[r²SCAN+rVV10] CsMnP in P4/nmm: electron density-of-states effective mass = 0.63 m0, CB effective density of states at room temperature = 1.3e+19 cm^-3, CB1–CB2 separation within the CBM spin channel = 0.00 eV, hole mass = 0.90 m0, density of states effective mass of holes = 2.9 m0, effective valence band density of states (300 K) = 1.2e+20 cm^-3
[DFT-r2SCAN] YSbO4 in C2/c: electron density-of-states effective mass = 0.43 m0, CB effective density of states at room temperature = 7e+18 cm^-3, splitting between the lowest and second-lowest conduction bands = 1.26 eV, hole mass = 3.7 m0, density of states effective mass of holes = 4.4 m0, effective valence band density of states (300 K) = 2.3e+20 cm^-3
[DFT-r2SCAN] Sr2CuO2(CO3) in I-42m: electron density-of-states effective mass = 1.5 m0, CB effective density of states at room temperature = 4.5e+19 cm^-3, CB1–CB2 separation within the CBM spin channel = 3.72 eV, energy separation to the opposite-spin conduction band minimum = 0.12 eV, hole mass = 0.54 m0, density of states effective mass of holes = 1.7 m0
[DFT-r2SCAN] Al2SnO4 in Ama2: electron density-of-states effective mass = 1.7 m0, CB effective density of states at room temperature = 5.5e+19 cm^-3, splitting between the lowest and second-lowest conduction bands = 0.85 eV, hole mass = 2.8 m0, density of states effective mass of holes = 5.5 m0, effective valence band density of states (300 K) = 3.2e+20 cm^-3
[DFT-r2SCAN] Zr2TiNi4Sb4 in I-42m: electron density-of-states effective mass = 2.2 m0, CB effective density of states at room temperature = 8.3e+19 cm^-3, splitting between the lowest and second-lowest conduction bands = 0.00 eV, hole mass = 0.71 m0, density of states effective mass of holes = 2.1 m0, effective valence band density of states (300 K) = 7.7e+19 cm^-3
[r²SCAN+U+rVV10] Cs2SnVBr6 in Fm-3m: electron density-of-states effective mass = 3.5 m0, CB effective density of states at room temperature = 1.6e+20 cm^-3, CB1–CB2 separation within the CBM spin channel = 0.00 eV, hole mass = 14 m0, density of states effective mass of holes = 17 m0, effective valence band density of states (300 K) = 1.7e+21 cm^-3
[DFT-r2SCAN] IrPSe in P213: electron density-of-states effective mass = 0.64 m0, CB effective density of states at room temperature = 1.3e+19 cm^-3, splitting between the lowest and second-lowest conduction bands = 0.56 eV, hole mass = 0.55 m0, density of states effective mass of holes = 2.9 m0, effective valence band density of states (300 K) = 1.2e+20 cm^-3
[r²SCAN+rVV10] Ac2TeS2 in P-3m1: electron density-of-states effective mass = 0.99 m0, CB effective density of states at room temperature = 2.5e+19 cm^-3, splitting between the lowest and second-lowest conduction bands = 1.09 eV, hole mass = 0.78 m0, density of states effective mass of holes = 0.75 m0, effective valence band density of states (300 K) = 1.6e+19 cm^-3
[DFT-r2SCAN] MgGe(BO3)2 in R-3: electron density-of-states effective mass = 1.4 m0, CB effective density of states at room temperature = 4.1e+19 cm^-3, splitting between the lowest and second-lowest conduction bands = 2.30 eV, hole mass = 2.3 m0, density of states effective mass of holes = 5.4 m0, effective valence band density of states (300 K) = 3.2e+20 cm^-3
[r²SCAN+U+rVV10] KCaTiBr6 in C2/c: electron density-of-states effective mass = 7.9 m0, CB effective density of states at room temperature = 5.6e+20 cm^-3, CB1–CB2 separation within the CBM spin channel = 0.00 eV, energy separation to the opposite-spin conduction band minimum = 0.67 eV, hole mass = 9.4 m0, density of states effective mass of holes = 4.3 m0
[r²SCAN+rVV10] C22H30N2O12 in P-1: electron density-of-states effective mass = 6.4 m0, CB effective density of states at room temperature = 4e+20 cm^-3, splitting between the lowest and second-lowest conduction bands = 0.24 eV, hole mass = 43 m0, density of states effective mass of holes = 17 m0, effective valence band density of states (300 K) = 1.8e+21 cm^-3
[DFT-r2SCAN] Ag2PdF4 in P21/c: electron density-of-states effective mass = 2.5 m0, CB effective density of states at room temperature = 9.8e+19 cm^-3, splitting between the lowest and second-lowest conduction bands = 0.26 eV, hole mass = 2.2 m0, density of states effective mass of holes = 2.1 m0, effective valence band density of states (300 K) = 7.8e+19 cm^-3
[r²SCAN+rVV10] Np2ZrS6 in C2/m: electron density-of-states effective mass = 12 m0, CB effective density of states at room temperature = 1e+21 cm^-3, CB1–CB2 separation within the CBM spin channel = 0.00 eV, hole mass = 3.1 m0, density of states effective mass of holes = 4.1 m0, effective valence band density of states (300 K) = 2.1e+20 cm^-3
[r²SCAN+rVV10] C4H4Br2O2 in Pbca: electron density-of-states effective mass = 2.4 m0, CB effective density of states at room temperature = 9.2e+19 cm^-3, splitting between the lowest and second-lowest conduction bands = 0.00 eV, hole mass = 5.6 m0, density of states effective mass of holes = 4.3 m0, effective valence band density of states (300 K) = 2.2e+20 cm^-3
[DFT-r2SCAN] CsK2Au3 in P4/mmm: electron density-of-states effective mass = 0.54 m0, CB effective density of states at room temperature = 9.9e+18 cm^-3, splitting between the lowest and second-lowest conduction bands = 1.04 eV, hole mass = 0.17 m0, density of states effective mass of holes = 0.16 m0, effective valence band density of states (300 K) = 1.6e+18 cm^-3
[DFT-r2SCAN] Cs2Tl4O7 in P-31m: electron density-of-states effective mass = 0.17 m0, CB effective density of states at room temperature = 1.8e+18 cm^-3, splitting between the lowest and second-lowest conduction bands = 3.01 eV, hole mass = 2.8 m0, density of states effective mass of holes = 7.7 m0, effective valence band density of states (300 K) = 5.4e+20 cm^-3